Calculated properties

When a kink in the step along [010] on the (100) surface of TiN (space group Fm-3m) (unreconstructed, from the vicinal (13 -1 3) surface with kinks 6.3 Å apart and terraces 9.1 Å wide, the sort of kink that has 0.5 fewer N atoms than the crystal and its terraces would have) is calculated with GGA-PBEsol (remark: not checked against measurements), the kink formation energy with chemical potentials halfway between the elemental limits is 748 meV.